compound & symmetry & lab value & theory & remark & enthalpy of formation [eV per atom] \\
\hline
Y4AgHg2In & R-3m & - & MACE-MPA-0 (machine-learned potential) & - & -0.47 \\
GaSbBr & P-3m1 & - & vdW-DF-C09 & - & -0.25 \\
NiAs-type NiTe & P63/mmc & formation enthalpy -38 kJ/mol (298 K) & PW91 & doubtful: it includes the strain energy of another functional's geometry & -0.18 \\
ordered In0.2Ga0.8Sb & R3m & - & PBEsol & - & -0.09 \\